First-principles data

Compound; System; Method; Remark; EB(Ga 2p3/2) (adsorbate-free surface E_vac = 0, calibrated to one experimental line) [eV]
bare β-Ga2O3(010); "surface Ga atom (bonded to 3 O, and to Cl of the adsorbate; 0.1 Å below the adsorbate-free surface's top heavy atom; Ga-O 1.76 to 1.87 Å, Ga-adsorbate Cl 2.36 Å) beside reacted SiMe3Cl (split into C3H9Si (on O) and Cl (on Ga)), coverage 0.73 per nm²"; r2SCAN ΔSCF on r2SCAN+rVV10 geometries; "its lab check passed, but had no case like this; the surface is metastable, as it has a lower form; its calibration, in a metal, may not carry over; other products may be lower"; 1123.21